Calculated properties

formula; system; functional; remark; result
hydrogen-terminated 4H-SiC(000-1) surface; reaction AlCH3(g) + H* → AlH(CH3)* (insertion in a surface bond) at a surface C atom, 0.98 nm² surface cell; ωB97M-V//r2SCAN+rVV10; not checked against measurements; "activation barrier (from the adsorbed state) 2.09 eV; transition-state energy (relative to the separated reactants) 1.80 eV; reverse barrier 3.49 eV; overall barrier (largest rise from any state to a later one) 2.09 eV"
barium–iridium neutral-atom pair in isolation; lowest potential curve found, separated-atom asymptote set to zero; scalar-relativistic Hartree-Fock; "not checked against measurements; lacks spin-orbit coupling, which matters here"; "interaction energy (2 Å apart) 2.458 eV; interaction energy (2.2 Å apart) 1.032 eV"
tetragonal (P42/nmc) ZrO2 with Ga on 6.25% of the cation sites and compensating vacancies on 1.56% of the O sites; stress-free, one quasi-random Zr30Ga2O63 cell; r2SCAN+rVV10; this method missed its lab check; "mean static permittivity (at fixed strain) 41.2; lowest principal static permittivity (at fixed strain) 19.2; middle principal static permittivity (at fixed strain) 48.7; highest principal static permittivity (at fixed strain) 55.8"
breaking of the germanium–germanium bond in Ge(GeH3)(SiH3)(OH)-GeH3 (a molecular model of SiGe) by reaction with liquid water; extra explicit H2O: 3, medium: pure water, mechanism: direct with no adduct; LC-ωPBE-D3(BJ)/SMD//B3LYP-D4; this method missed its lab check; "Gibbs energy of the reactant complex relative to the separated reactants (25 °C) 14.7 kJ/mol; Gibbs energy of the transition state relative to the separated reactants (Ge-O forms, Ge-Ge breaks and H transfer, 25 °C) 158.0 kJ/mol; Gibbs energy of the product complex relative to the separated reactants (25 °C) 15.1 kJ/mol"
InF3(01-12); top In atom (originally bonded to 6 F) carrying 1 hfac (the surface has 1 F fewer), 1.17 nm² cell; r2SCAN+rVV10; -; "Bader charge of the In atom 2.24 e; total Bader charge of the ligands -0.72 e; outward displacement of the In atom 0.08 Å; length of the In atom's shortest bond to the surface 2.05 Å; number of the In atom's remaining bonds to the surface 5"
GaN(000-1)-(2×2)-Ga_ad, clean surface; "reaction C3H8(g) → CH(CH3)2* + H* (dissociative adsorption; CH(CH3)2 goes to the Ga adatom and H to the N rest atom) at an adatom and the nearest rest atom (bare Ga and bare N), 1.05 nm² surface cell"; r2SCAN+rVV10; -; "length of the new C-Ga bond in the product 1.97 Å; length of the new H-N bond in the product 1.02 Å"
gas-phase abstraction Ru(PhEt)(chd) + H → Ru(cyclo[C(CHCH3)CHCHCHCHCH])(chd) + H2; PhEt: ethylbenzene, chd: 1,3-cyclohexadiene; r2SCAN-D4//ωB97X-D3(BJ); the same calculation in ωB97M-V missed its lab check on activation energies; activation enthalpy at 298 K (from separated reactants, doublet path) -6.3 kJ/mol
TiSi2(131) surface step SiCl3OCH(CH3)2(ad) → SiCl2OCH(CH3)2(ad) + Cl(ad) (Strukturbericht C54, Si/Ti-terminated, cell edges a < b < c); -; harmonic transition-state theory on optB88-vdW//rev-vdW-DF2; the same calculation in rev-vdW-DF2 missed its lab check on barriers; "log10 of the forward rate constant in s⁻¹ (200 °C) 11.4; log10 of the forward rate constant in s⁻¹ (300 °C) 11.6; log10 of the forward rate constant in s⁻¹ (400 °C) 11.8; log10 of the backward rate constant in s⁻¹ (300 °C, per site at unit coverages) -9.8; log10 of the reaction probability per collision from the gas (300 °C) 0.0"